Simulation summary

We ran r2SCAN on Cr on Ge's site at the 30° Shockley partial in Ge [Fd-3m] (Burgers vector 1/6⟨112⟩, line along ⟨110⟩, glide plane (111), core structure: glide set, with its core atoms paired along the line, one defect per 16.1 Å of line) and found that its shortest interatomic distance from Cr in the bulk crystal (charge state -1) is 2.43 Å, its Löwdin charge of Cr in the bulk, charge state -1 is 0.81 e and its Hirshfeld μ(Cr), bulk site, charge state -1 is 3.24 Bohr magnetons.
When Cr_Ag at the 1/2⟨110⟩ edge dislocation in Ag [No. 225] (Burgers vector 1/2⟨110⟩, line along ⟨112⟩, glide plane (111), one defect per 9.9 Å of line) is calculated with PBEsol, the distance between Cr and its closest neighboring atom at the core is 2.77 Å, the q_Löwdin(Cr) at the dislocation core is 0.23 e, the Hirshfeld moment on the Cr atom at the dislocation core is 3.68 Bohr magnetons, the distance r from the core center, most stable site is 6.4 Å and the excess Voronoi volume of its most stable site in the clean dislocation core is -2.1 %.